First-principles data

Task: estimate the r2SCAN result for RbAs4F13 (I-4, #82).
Answer: effective hole mass parallel to the ab plane 8.5 m_e and c-axis hole effective mass 13 m_e

Task: estimate the r2SCAN+rVV10 result for NH4In(C2O4)2·2H2O (P6222, #180).
Answer: V/N 11.0 Å^3/atom